{"formula": "Ge(100) (2×1) surface with two H per dimer, one on each dimer atom", "case": "reaction Ge-H* + SiH3(NiPr2) → Ge-NiPr2* + SiH4 (ligand's swap with surface hydrogen), surface cell area 1.28 nm²", "xc": "r2SCAN+rVV10", "formed Ge-N bond length in the final state (FS) [Å]": 1.88}